formula & symmetry & functional & result \\
\hline
F$_6$InPt & C2/m, monoclinic & r²SCAN+rVV10 & nearest-neighbour bond length d(Pt–F) 1.99 Å; nearest-neighbour bond length d(In–F) 2.00 Å \\
NaBaP3O9 & P212121 & r2SCAN meta-GGA & elastic constant C$_{44}$ 27.6 GPa; elastic constant C$_{55}$ 20.8 GPa; elastic constant C$_{66}$ 29.4 GPa \\
Ca7SBr12 & R-3 & r²SCAN+rVV10 & m* of holes parallel to the (001) plane 2.9 m_e; effective mass of holes in the c direction 4.2 m_e \\
FIN$_2$Sr$_4$ & R$\bar{3}$m, rhombohedral & r²SCAN shifted to the HSE06 gap & calculated optical absorption onset relative to E$_g$ 0.16 eV; absorption threshold for vertical transitions at α = 10 μm⁻¹ 3.10 eV; direct absorption coefficient at 589 nm 0.00 per μm; limiting efficiency of a 0.5-micrometre-thick solar cell based on the direct absorption spectrum 7.7 % \\
CoGa$_3$Sr & P6$_3$/mmc, hexagonal & r2SCAN meta-GGA & net magnetization 0.01 μB/atom \\
Al$_3$RuY$_2$ & P6$_3$/mmc, hexagonal & r2SCAN meta-GGA & Y 4d contribution to N(E$_F$) in states per eV per Y atom 0.57; Ru 4d contribution to N(E$_F$) in states per eV per Ru atom 0.53; Al 3p contribution to N(E$_F$) in states per eV per Al atom 0.27 \\
Ba2Sn & Pnma & r²SCAN + spin-orbit coupling & hole-band spin splitting 0.00 meV; spin-splitting parameter α of the valence band 0.00 eV Å; SOC-induced conduction-band spin splitting 0.00 meV; coefficient α of the linear-in-k spin splitting in the conduction band 0.00 eV Å \\
BiIrY & F$\bar{4}$3m, cubic & r²SCAN+rVV10 & g(E$_F$) 0.85 per eV per atom \\
BiFLa$_2$N & I$\bar{4}$m2, tetragonal & r2SCAN meta-GGA & wavelength at the reflectance minimum 600 nm; reflectivity at the dip wavelength 15 % \\
Cm$_2$Cl$_5$ & C2/c, monoclinic & r2SCAN meta-GGA & distance to the convex hull 35 meV/atom; E$_{coh}$ 4.40 eV atom⁻¹; density ρ 6.32 g/cm³; M$_{tot}$ 13 μB per formula unit; formation energy with SOC -2.346 eV atom⁻¹ \\
ordered SrIn$_{0.5}$Ga$_{0.5}$ & P4/mmm, tetragonal & r2SCAN meta-GGA & mean atomic volume 31.5 Å³ per atom \\
CaMgZn$_{10}$ & Pmmm, orthorhombic & r2SCAN meta-GGA & g(E$_F$) 0.28 per eV per atom \\